Calculated properties

According to phonons alone in r2SCAN, at 300 K, tin sesquiselenide (Sn$_{2}$Se$_{3}$) (P$\bar{3}$m1, trigonal) has an electron mean free path λ at 300 K (r2SCAN) of 4.0 nm.
According to phonons alone in r2SCAN, at 300 K, thorium diantimonide (ThSb$_{2}$) (P4/nmm, tetragonal) has an electron mean free path λ at 300 K (r2SCAN) of 10.5 nm.
According to phonons alone in r2SCAN, at 300 K, Hf$_{2}$CS MAX phase has an electron mean free path λ at 300 K (r2SCAN) of 22.1 nm.
According to phonons alone in r2SCAN, at 300 K, La5Hg2 (C2/c) has an electron mean free path λ at 300 K (r2SCAN) of 1.1 nm.
At the phonons alone in r2SCAN, at 300 K level, LiCaNi2Ge2 (P-3m1) shows an electron mean free path λ at 300 K (r2SCAN) of 9.8 nm.
At the phonons alone in r2SCAN, at 300 K level, CuAl$_{2}$Se$_{4}$ (I$\bar{4}$2m, tetragonal) shows an electron mean free path λ at 300 K (r2SCAN) of 4.6 nm.
According to phonons alone in r2SCAN, at 300 K, Ag$_{3}$ZnIn (P2$_{1}$/m, monoclinic) has an electron mean free path λ at 300 K (r2SCAN) of 15.5 nm.
At the phonons alone in r2SCAN, at 300 K level, Nb$_{5}$Se$_{2}$S$_{2}$ (C2/m, monoclinic) shows an electron mean free path λ at 300 K (r2SCAN) of 2.7 nm.
At the phonons alone in r2SCAN, at 300 K level, eta2-CuAl shows an electron mean free path λ at 300 K (r2SCAN) of 26.8 nm.
According to phonons alone in r2SCAN, at 300 K, CaPr$_{2}$Si$_{2}$ (P4/mbm, tetragonal) has an electron mean free path λ at 300 K (r2SCAN) of 7.2 nm.
At the phonons alone in r2SCAN, at 300 K level, Pr$_{2}$ZnBi$_{4}$ (P$\bar{4}$m2, tetragonal) shows an electron mean free path λ at 300 K (r2SCAN) of 10.5 nm.
At the phonons alone in r2SCAN, at 300 K level, Ho$_{4}$Sb$_{3}$Te (Pmmm, orthorhombic) shows an electron mean free path λ at 300 K (r2SCAN) of 14.8 nm.
According to phonons alone in r2SCAN, at 300 K, La2PdCu3 (Fmmm) has an electron mean free path λ at 300 K (r2SCAN) of 4.2 nm.
According to phonons alone in r2SCAN, at 300 K, Ho$_{2}$MgGe$_{2}$ (P4/mbm, tetragonal) has an electron mean free path λ at 300 K (r2SCAN) of 10.7 nm.
At the phonons alone in r2SCAN, at 300 K level, CrB4 (Pnnm) shows an electron mean free path λ at 300 K (r2SCAN) of 32.6 nm.
According to phonons alone in r2SCAN, at 300 K, Y$_{2}$Ni$_{3}$In$_{5}$ (Cmc2$_{1}$, orthorhombic) has an electron mean free path λ at 300 K (r2SCAN) of 5.1 nm.
At the phonons alone in r2SCAN, at 300 K level, NiIrSi (F-43m) shows an electron mean free path λ at 300 K (r2SCAN) of 21.2 nm.
According to phonons alone in r2SCAN, at 300 K, TbNiIn$_{2}$ (Cmcm, orthorhombic) has an electron mean free path λ at 300 K (r2SCAN) of 8.4 nm.
At the phonons alone in r2SCAN, at 300 K level, ScNiSi (Pnma, orthorhombic) shows an electron mean free path λ at 300 K (r2SCAN) of 5.3 nm.
At the phonons alone in r2SCAN, at 300 K level, Cu3SbSe4 (I-42m) shows an electron mean free path λ at 300 K (r2SCAN) of 8.1 nm.
According to phonons alone in r2SCAN, at 300 K, YCu$_{4}$P$_{2}$ (P4$_{2}$/mnm, tetragonal) has an electron mean free path λ at 300 K (r2SCAN) of 11.9 nm.
According to phonons alone in r2SCAN, at 300 K, PrSn2 (Cmmm) has an electron mean free path λ at 300 K (r2SCAN) of 6.7 nm.
According to phonons alone in r2SCAN, at 300 K, Hf$_{3}$SnC (Cmcm, orthorhombic) has an electron mean free path λ at 300 K (r2SCAN) of 6.2 nm.
At the phonons alone in r2SCAN, at 300 K level, Ta8InC4 (C2/m) shows an electron mean free path λ at 300 K (r2SCAN) of 3.7 nm.
At the phonons alone in r2SCAN, at 300 K level, Th$_{2}$AsN$_{2}$ (P$\bar{3}$m1, trigonal) shows an electron mean free path λ at 300 K (r2SCAN) of 2.0 nm.
According to phonons alone in r2SCAN, at 300 K, Ho$_{2}$Sc$_{3}$Se$_{6}$ (C2/m, monoclinic) has an electron mean free path λ at 300 K (r2SCAN) of 5.3 nm.
According to phonons alone in r2SCAN, at 300 K, ordered Hf$_{0.25}$Zr$_{0.75}$N (R$\bar{3}$m, rhombohedral) has an electron mean free path λ at 300 K (r2SCAN) of 4.6 nm.
At the phonons alone in r2SCAN, at 300 K level, Ti$_{6}$Si$_{2}$B (P$\bar{6}$2m, hexagonal) shows an electron mean free path λ at 300 K (r2SCAN) of 6.6 nm.
According to phonons alone in r2SCAN, at 300 K, HoPtGe (Pnma, orthorhombic) has an electron mean free path λ at 300 K (r2SCAN) of 6.0 nm.
At the phonons alone in r2SCAN, at 300 K level, Lu$_{3}$Pt$_{2}$Ga$_{9}$ (Imm2, orthorhombic) shows an electron mean free path λ at 300 K (r2SCAN) of 4.5 nm.
At the phonons alone in r2SCAN, at 300 K level, YPt8As2 (C2/m) shows an electron mean free path λ at 300 K (r2SCAN) of 4.0 nm.
According to phonons alone in r2SCAN, at 300 K, Sm2AlGe6 (C2/m) has an electron mean free path λ at 300 K (r2SCAN) of 8.9 nm.